DFT results

| Formula | Space group | System | Method | Remark | γ_surf [J/m^2] |
|---|---|---|---|---|---|
| Sn4Ba3Ge2 | P3m1 | (01-13) slab | r2SCAN | - | 0.50 |
| Pd7CoS2 | P1 | (1 -1 0) slab | r2SCAN | - | 1.18 |
| L11 PtCu | R-3m | (01-12) surface | r2SCAN | - | 1.71 |
| Hf2SnO2 | I4/mmm | (102) surface | r2SCAN | - | 1.13 |
| Rh2Y3Sb3 | Cmcm | (0 2 1) slab | r2SCAN | - | 0.96 |
| SnHgNa2 | Cmcm | (0 0 1) slab | r2SCAN | - | 0.46 |
| Mn2CaGe2H | P4/mmm | (0 0 1) slab | r2SCAN | - | 1.11 |
| full-Heusler Fe2TiGe | Fm-3m | (110) surface, no spin | r2SCAN | - | 2.67 |
| BaHg2(AsO4)2 | P21/c | (010) surface | r2SCAN | - | 0.31 |
| ZnBeP2 | Cmcm | (1 3 0) slab | r2SCAN | - | 0.59 |
| BeCu3Te4 | I-42m | (1 0 3) slab | r2SCAN+rVV10 | - | 0.56 |
| SnPtSe3 | Pnma | (1 0 1) slab | r2SCAN+rVV10 | - | 0.34 |
| Sc2TlK3S6 | C2/m | (1 3 1) slab | r2SCAN | - | 0.30 |
| Mg3Sb2 | I41/acd | (1 1 4) slab | r2SCAN | - | 0.54 |
| BaB2F8 | Fddd | (1 1 0) slab | r2SCAN | perhaps lowered by a distortion | 0.23 |
| V2O5 | C2/m | (1 0 1) slab | r2SCAN | - | 0.12 |